hydrolytic Si–N scission by liquid H2O in a Si(NH$_{2}$)$_{2}$F-NHSiH$_{3}$ cluster representing silicon nitride, 3 additional explicit water molecules, pure water, associative mechanism | ωB97M-V/SMD//B3LYP-D4 (remark: this method missed its lab check) | electronic energy of INT3 (adduct) relative to the separated reactants: -35.3 kJ mol⁻¹ | ΔE$_{el}$(TS4, H transfer) vs. separated reactants: -31.9 kJ mol⁻¹ | ΔE$_{el}$ for separated reactants → Int4 (adduct): -51.3 kJ mol⁻¹ | E$_{el}$(product complex) − E$_{el}$(separated reactants): -122.5 kJ mol⁻¹
elementary step Mo(CO)2(NO)* + * → Mo(CO)2* + NO* on Mo(321) | harmonic transition-state theory on rev-vdW-DF2 (remark: this method missed its lab check on barriers; the saddle has no imaginary mode on a rigid slab) | log10 k$_{fwd}$ (s⁻¹) at 200 °C: 5.1 | log10 k$_{fwd}$ (s⁻¹) at 300 °C: 6.5 | log10 k$_{fwd}$ (s⁻¹) at 400 °C: 7.4 | log10 of the reverse rate constant in s⁻¹ at 300 °C, per site at unit coverages: 6.8
α-cristobalite SiO$_{2}$(101) surface with 4.9 single silanols/nm², etch step (*O)2(*S)SiF + HF(g) + H2O(g) → (*O)2SiF2 + *SH + H2O(g) (HF breaking the Si-S back bond, with H2O as the proton's relay; S in place of one of the site's O neighbours), simulation cell of 1.63 nm² | r2SCAN+rVV10 | Si–F distance of the newly created bond at the product geometry: 1.57 angstrom | S–H distance of the newly created bond at the product geometry: 1.34 angstrom
gas-phase dissociation AlCl(OEt) → AlCl + OEt | CCSD(T)//ωB97X-D3(BJ) (remark: not checked against measurements; a structure keeps a stray imaginary mode) | energy required to break the bond at T = 0 K: 2.84 eV
amorphous mixed oxide of indium, gallium and zinc in the atomic proportions 4:1:1, In atom (bonded to 5 O and 1 H; to 6 O without the defect; 2.14 Å from the defect) at an O vacancy holding two H (charge +2; as one H on metal and a hydroxyl; the missing O was bonded to 3 In and 1 Ga; nearest metals In at 2.2 Å, In at 2.2 Å, In at 2.3 Å, Ga at 2.4 Å and In at 3.1 Å) | r2SCAN (remark: such values missed their lab check, which had only other elements; a learned potential made the glass) | C_Q(¹¹⁵In): 201 MHz | asymmetry parameter of the nuclear quadrupole interaction: 0.63
uncovered (111) face of iridium, surface Ir atom (bonded to H and 9 Ir, and to Si of the adsorbate; 0.2 Å above the adsorbate-free surface's top heavy atom; one of 5 alike) beside reacted trisilylamine (split into H3NSi3 (on Ir) and 6 × H (on Ir)), adsorbate coverage of 0.98 per nm² | r2SCAN ΔSCF on r2SCAN+rVV10 geometries (remark: its lab check passed, but had no case like this; other products may be lower) | binding energy E$_{b}$ of the iridium 4f7/2 level with respect to the Fermi energy after calibration to one experimental line: 60.81 eV | XPS chemical shift of Ir 4f7/2 from the substrate component: 0.00 eV | initial-state component of the Ir 4f7/2 binding energy shift with respect to the substrate line: -0.30 eV | screening component of the substrate-referenced iridium 4f7/2 binding-energy shift: 0.30 eV
zincblende gallium phosphide in #216, point defect $\mathrm{Zn_{Ga}}$ | HSE06 (remark: not checked against measurements) | most positive thermodynamically stable charge state: 0.00 e | q$_{min}$ (lowest stable charge state): -1 e
amorphous HfO2 with 6.7 OH per nm², reaction HfCl4 → HfCl3* + Cl* at a full inhibitor layer of (dimethylamino)trimethylsilane (bound by SiMe3(NMe2) + H* → SiC3H9* + C2H7N; 2.5 per nm²), less one molecule per cell,, 1.19 nm² cell, gas at 10 Pa | transition-state theory on rev-vdW-DF2//r2SCAN+rVV10 (remark: not checked against measurements; an unconfirmed saddle; in the adsorbed product the ligand only bridges to the surface; one patch of a glass that a learned potential made; the product can fall back, so it assumes a further step that takes 1 s; with estimated vibrations) | log10(r$_{net}$ / s⁻¹) per site at 150 °C, competing reactions neglected: -3.9 | log10(r$_{net}$ / s⁻¹) per site at 250 °C, competing reactions neglected: -3.0 | log10(r$_{net}$ / s⁻¹) per site at 350 °C, competing reactions neglected: -2.4
gas-phase dissociation SnH3(SMe)⁺ → SnH3 + SMe⁺ | ωB97M-V//ωB97X-D3(BJ) (remark: not checked against measurements) | energy of dissociation at 0 K: 3.52 eV
amorphous mixed oxide of indium, gallium and zinc in the atomic proportions 1:3:6, Ga atom (neighbours O at 1.83, 1.85 and 1.88 Å; H at 1.66 Å; nearest metal Zn at 3.06 Å; 1.66 Å from the defect) at an O vacancy holding one H (charge +1; as H on metal; the missing O was bonded to 1 In, 2 Ga and 1 Zn; nearest metals Ga at 1.8 Å, Zn at 1.9 Å, In at 2.6 Å, Ga at 2.9 Å and Ga at 3.3 Å) | LAK ΔSCF on r2SCAN geometries (remark: not checked against measurements; a learned potential made the glass; includes a lasting rearrangement of the glass; without the cell's charged background, about 0.2 eV higher per unit of positive charge) | Ga 2p core-level binding energy shift relative to the Ga average in the defect-free film: 0.38 eV
the 180° domain wall on (100) in polar orthorhombic (Pca21) Hf0.5Zr0.5O2, with the tetragonal pattern kept and the polar layers in register, cations ordered in planes that alternate along c, at +1% biaxial strain across the polar axis | r2SCAN (remark: not checked against measurements) | DW energy: 199.5 mJ/m² | barrier to translate the whole wall by one step with each O remaining in its original cation tetrahedron: 108.3 mJ/m² | difference in polarization between the two sides of the wall, O staying in its cation tetrahedron: 95.7 μC/cm2
cubic yttrium oxide, point defect $\mathrm{Zr_{Y}}$, substitutional site 8a, coordination number 6 with O ligands, mean bond length at the site 2.28 Å | DD-RSH-CAM (remark: a lower state may be missing; this method missed its lab check on levels) | full width at half maximum of the emission band at 300 K for hole capture at charge 0: 0.71 eV
thermal ALD of CoAl on Al/Co-terminated CoAl(110) from Co(iPr-dad)2, then Al(C2H5)3, doses: 10 Pa for 2 s then 100 Pa for 10 s, with 5 s purges, iPr-dad: 1,4-diisopropyl-1,4-diazabutadiene | a mean-field microkinetic model on rev-vdW-DF2 (worse than guessing on published processes) (remark: this model missed its lab check; the model has no sink for the precursor's carbon, so any that stays limits growth; the cycles deposit an excess of the co-reactant's metal, with solid C favoured; the co-reactant alone keeps depositing its own metal) | net per-cycle Al growth at 300 °C: 2.2 atoms/nm² | net per-cycle Co growth at 300 °C: 0.00 atoms/nm²
SiI3N(C(CH3)(NCH3))(CH3) adsorbed on Ru/Si-terminated CsCl-type RuSi(110) | detailed balance with unit sticking on optB88-vdW//rev-vdW-DF2 (remark: the same calculation in rev-vdW-DF2 missed its lab check on binding energies; a lower, chelated state may have been missed) | log10 k$_{des}$ (s⁻¹) at 200 °C: 8.0 | log10 k$_{des}$ (s⁻¹) at 300 °C: 10.2 | log10 k$_{des}$ (s⁻¹) at 400 °C: 11.6
Si-doped monoclinic HfO$_{2}$ (P21/c) with 6.25% of cation sites substituted, on a (111) polar-phase template at 0% epitaxial strain, in its own energetically favored orientation, one Hf$_{30}$Si$_{2}$O$_{64}$ quasirandom configuration | PBEsol (remark: not checked against measurements; the monoclinic phase is strongly distorted) | short lattice constant of the pseudocubic cell: 5.017 angstrom | length of the middle pseudocubic axis: 5.152 angstrom | longest cell edge in the pseudocubic setting: 5.387 angstrom
the gas-phase reaction Si(NHtBu)(NMe2)3 → Si(NH2)(NMe2)3 + Me2C=CH2 | ωB97M(2)//PBE0-D3(BJ) (remark: not checked against measurements) | 298 K reaction enthalpy: 64.7 kJ mol⁻¹
the gas-phase dissociative electron attachment e⁻ + GaMe2(tBu) → GaMe2⁻ + tBu | r2SCAN-D4//ωB97X-D3(BJ) (remark: not checked against measurements) | E$_{th}$ (thermochemical, 0 K): 1.54 eV
reaction Ni(tmeda)Cl2(g) + 2 SiH3CH3(g) → NiSi2(s) + tmeda(g) + C2H2(g) + 4 H2(g) + 2 HCl(g), tmeda: tetramethylethylenediamine | ωB97M(2) with measured sublimation enthalpies and rev-vdW-DF2's formation energy of the solid (remark: the same calculation in ωB97M-V missed its lab check) | reaction enthalpy at 298 K: 3.72 eV
bulk InF3 in R-3c, etch reaction InF3(s) + HCl(g) → InF2Cl(g) + HF(g) | r2SCAN+rVV10 | overall reaction energy per atom removed: 3.02 eV
amorphous InZnO_x (In/Zn = 1/5), O atom (bonded to 1 In and 3 Zn; 3.77 Å from the defect) at interstitial H (charge +1; as a hydroxyl; nearest metals Zn at 2.4 Å, In at 2.8 Å, Zn at 2.8 Å, Zn at 2.8 Å and In at 2.9 Å) | r2SCAN (remark: not checked against measurements; a learned potential made the glass; includes a lasting rearrangement of the glass; without the cell's charged background, about 0.2 eV higher per unit of positive charge; with the core hole its sign may differ) | initial-state O 1s core-level binding energy shift relative to the O average in the defect-free film: -0.06 eV | initial-state oxygen 1s core-electron binding energy minus that of the same atom without the defect: -0.01 eV
single Ru atom inserted into an organosilicate glass network (SiCOH) with a 2:3 ratio of methyl groups to Si atoms, charge state +1, E$_{F}$ at midgap, averaged over the lowest-energy site of each cell | PBEsol on r2SCAN geometries (remark: not checked against measurements; the glass is a bond-switching model) | solution energy referenced to bulk Ru: 6.14 eV | solution energy referenced to the isolated Ru atom: -1.63 eV
underdense amorphous InGaZnO$_{4}$ of density 5.53 g/cm³, O atom (bonded to 3 In and 1 Zn; 3.64 Å from the defect) at an O vacancy (charge 0; the missing O was bonded to 2 In and 1 Ga; nearest metals Ga at 1.8 Å, In at 1.8 Å, In at 2.7 Å, Ga at 2.9 Å and Zn at 3.3 Å) | r2SCAN (remark: such values missed their lab check; a learned potential made the glass) | ¹⁷O QCC (C_Q): 2.31 MHz | asymmetry parameter of the nuclear quadrupole interaction: 0.53
H$_{3}$O⁺-promoted hydrolysis of the Si–N bond of the Si3N4 model cluster Si(NH$_{2}$)$_{2}$(OH)-NH$_{2}$ in water, with 3 extra explicit water molecules and 1 M etchant, via an associative route other than the lowest route identified | ωB97M-V/C-PCM//B3LYP-D4 (remark: this method missed its lab check; a structure keeps a stray imaginary mode; ωB97M-V's Si-N barriers are far below those from measured etch rates) | largest free energy barrier at 25 °C measured from the reactants or any preceding minimum: 28.8 kJ mol⁻¹
amorphous mixed oxide of indium, gallium and zinc in the atomic proportions 2:1:2, Zn atom (bonded to 4 O; 3.50 Å from the defect) at an O vacancy holding one H (charge +1; as H on metal; the missing O was bonded to 2 In and 2 Zn; nearest metals Zn at 1.8 Å, Zn at 1.9 Å, In at 2.2 Å, In at 2.6 Å and Ga at 3.4 Å) | r2SCAN (remark: not checked against measurements; a learned potential made the glass; without the cell's charged background, about 0.2 eV higher per unit of positive charge; with the core hole its sign may differ) | initial-state Zn 1s core-level binding energy shift relative to the Zn average in the defect-free film: -0.11 eV | initial-state zinc 1s core-electron binding energy minus that of the same atom without the defect: -0.07 eV
the reaction Rh(Me-amd)* → Rh(CH3NC(CH2)NCH3)* + H* on Si-terminated MnP-type RhSi(011) (axes b < a < c), Me-amd: N,N'-dimethylacetamidinate | harmonic transition-state theory on optB88-vdW//rev-vdW-DF2 (remark: the same calculation in rev-vdW-DF2 missed its lab check on barriers) | log10 k$_{fwd}$ (s⁻¹) at 200 °C: -1.0 | log10 k$_{fwd}$ (s⁻¹) at 300 °C: 1.2 | log10 k$_{fwd}$ (s⁻¹) at 400 °C: 2.8 | log10 of the reverse rate constant in s⁻¹ at 300 °C, per site at unit coverages: 3.0
gas-phase dissociation V(NEtMe)3⁻ → V(NEtMe)2⁻ + NEtMe | ωB97M-V//ωB97X-D3(BJ) (remark: not checked against measurements) | energy of dissociation at 0 K: 3.49 eV
gaseous AlMeBr2, name: dibromo(methyl)aluminium | binary-encounter-Bethe (BEB) theory on Hartree-Fock orbitals with an ωB97M-V threshold (remark: not checked against measurements) | total electron ionization (EI) cross-section maximum: 13.4 Å² | peak position of the electron-impact ionization cross section: 63 eV
bare TiN(100), MoF6 adsorbed, 1.16 nm² cell | transition-state theory on rev-vdW-DF2//r2SCAN+rVV10 (remark: not checked against measurements; a structure isn't fully relaxed) | Arrhenius desorption activation energy of the intact molecule at 250 °C: 3.96 eV | log10 of the rate constant for non-dissociative desorption in s⁻¹ at 150 °C: -29.0 | log10 of the rate constant for non-dissociative desorption in s⁻¹ at 250 °C: -20.0 | log10 of the rate constant for non-dissociative desorption in s⁻¹ at 350 °C: -13.9 | log10 of the rate constant for non-dissociative desorption in s⁻¹ at 450 °C: -9.5
wurtzite AlN in P63mc, As on N's site | r2SCAN with HSE06 band edges (remark: a further charge may be stable) | q$_{min}$ (lowest stable charge state): 0.00 e
Nb_S defect in a free-standing 2H-MoS$_{2}$ monolayer | r2SCAN+rVV10 + spin-orbit coupling (remark: such values missed their lab check) | charge-state transition level (+/0) referenced to the VBM: 0.70 eV | charge-state transition level (+/0) under the CBM: 1.03 eV | ε(+1/0) vs. vacuum: -5.43 eV | charge-state transition level (0/-) referenced to the VBM: 1.96 eV | charge-state transition level (0/-) under the CBM: -0.23 eV | ε(0/-1) vs. vacuum: -4.16 eV
the aqueous equilibrium [Ga(H2O)6]³⁺ + C2H6O7P2²⁻ ⇌ [Ga(C2H6O7P2)(H2O)4]⁺ + 2 H2O, ligand, in any protonation state: 1-hydroxyethane-1,1-diphosphonate | ωB97M-V/SMD//B3LYP-D4 with no outer waters (remark: this method missed its lab check; the method's mean absolute error on like measurements is 8.1 log units) | log K for binding at 25 °C: 24.7 | standard Gibbs free energy of reaction at 25 °C: -140.8 kJ mol⁻¹
amorphous mixed oxide of indium, gallium and zinc in the atomic proportions 1:3:2, In atom (with a share of the trapped electrons; neighbours O at 2.08, 2.16, 2.24 and 2.35 Å; nearest metal Ga at 2.70 Å; 2.13 Å from the defect) at an O vacancy holding one H (charge -1; as H on metal; the missing O was bonded to 3 Ga; nearest metals Ga at 1.4 Å, In at 2.1 Å, Zn at 2.4 Å, Ga at 3.3 Å and Ga at 3.4 Å) | r2SCAN (remark: a learned potential made the glass; metals trap two of the electrons, and in HSE06 such forms are almost never as stable as charge +1) | Δn$_{s}$ in the atomic sphere relative to the same atom without the defect: 0.13